1. orthorhombic Sr2Cr2O5 in Pmmm, No. 47, FM: DFT-r2SCAN (remark: doubtful: the run may have ended in a false, metastable or unconverged electronic or spin state) density of electronic states g(E) within roughly 0.2 eV on either side of the Fermi level 0.415 states/eV per atom, spin polarisation near the Fermi level 76.53 %, max. atomic spin moment m_s 2.518 μB
2. tetragonal Ag2MgCl2I2 in I4/mmm, No. 139, under 1.5 GPa: DFT-HSE06 computed direct band gap 3.375 eV
3. Na2Li2TaO4 in C2/m: DFT-r2SCAN formation energy from the elements -2.24 eV per atom
4. tetragonal Ca2Ag in I4/mmm, No. 139: DFT-PBEsol formation energy from the elements -0.20 eV per atom
5. orthorhombic CsO2Cl in Cmcm, No. 63, (100) in-plane biaxial strain of -1.5%: DFT-PBEsol mean atomic volume 22.4 Å3/atom
6. NaFeF3 in Cmcm, +1% uniaxial strain along [010]: DFT (LDA) magnetic moment per atom 0.80 μB/atom
7. Pt4Te3Se5 in Pm: DFT-PBEsol density of electronic states g(E) within roughly 0.4 eV on either side of the Fermi level 0.384 states/eV per atom
8. monoclinic Sn6S2PoTe3 in C2/m, No. 12, +1.5% strain applied along the [010] axis: DFT-r2SCAN d_max from Po to its first coordination shell 3.206 Å
9. rhombohedral Sc4Ru in R-3m, No. 166: DFT-PBEsol mean atomic volume 20.1 Å3/atom
10. orthorhombic CuPt in Pmma, No. 51: DFT-HSE06 mean atomic volume 13.6 Å3/atom
11. VFe3 in Pm-3m: DFT-PBEsol (remark: doubtful; without LO-TO splitting) top zone-centre optical mode 332 cm⁻¹
12. orthorhombic Ni5In2 in Cccm, No. 66, (001) in-plane biaxial strain of +1.5%: DFT-PBEsol density of electronic states g(E) within roughly 0.4 eV on either side of the Fermi level 1.059 states/eV per atom, ΔE vs. the undeformed cell 4.967 meV/atom, mean biaxial stress (tension positive) 3.833 GPa
13. Mn3Ge in P63/mmc, +0.8% uniaxial strain along [1-100]: DFT-PBEsol mean atomic volume 11.5 Å3/atom
14. rhombohedral KInBa2Br6 in R3, No. 146: DFT-HSE06 computed direct band gap 4.526 eV
15. Ta3HgN in Cmcm, on the lattice of Ta3ZnN: DFT-r2SCAN density of electronic states g(E) within roughly 0.2 eV on either side of the Fermi level 0.396 states/eV per atom
16. triclinic Fe4Co6Pd5Pt in P-1, No. 2: r2SCAN-L (remark: doubtful: it includes the strain energy of another functional's geometry) formation energy from the elements 0.07 eV per atom
17. ScFeO3 in P4mm: DFT-HSE06 absorption edge at α = 10 μm⁻¹ 4.523 eV, power reflection coefficient at 589 nm 13.29 %, 589 nm refractive index 2.147, optical extinction coefficient at a wavelength of 589 nm 0.000, 193 nm refractive index 2.706, optical extinction coefficient at a wavelength of 193 nm 0.949
18. CoFe in P-3m1: DFT-PBEsol C13 118.5 GPa, C33 430.8 GPa, C44 97.19 GPa, max. atomic spin moment m_s 2.707 μB, Poisson's ratio (Voigt–Reuss–Hill average) 0.290, polycrystalline longitudinal sound velocity 6.536 km s⁻¹ [lab value: Fe0.5Co0.5 (alloy): ordered moment 2.9 μB (for Fe, neutron diffraction)]
19. tetragonal LaNiRhSn2 in P4/nmm, No. 129, (001) in-plane biaxial strain of -3%: DFT-r2SCAN (remark: doubtful) density of electronic states g(E) within roughly 0.2 eV on either side of the Fermi level 0.462 states/eV per atom
20. trigonal In2Al4N5As in P3m1, No. 156: PET-OMat-S (machine-learned potential) lowest optical phonon frequency at Γ (imaginary shown as negative) 40.44 cm⁻¹
21. orthorhombic RuNi6Cu5 in Immm, No. 71: DFT-r2SCAN (remark: doubtful) mean atomic volume 11.2 Å3/atom
22. C10H4F2O2Te in Pnma: r2SCAN+D3(BJ) K_0 11 GPa
23. trigonal Fe3Al2Si in P-3m1, No. 164: PET-OMat-S (machine-learned potential) mean atomic volume 11.3 Å3/atom
24. gamma-manganese sulfide, under 0.5 GPa: BLYP (remark: not the ground state) max. atomic spin moment m_s 4.251 μB [lab value: MnS (wurtzite, P63mc) at ambient pressure: ordered moment 5 μB (for Mn)]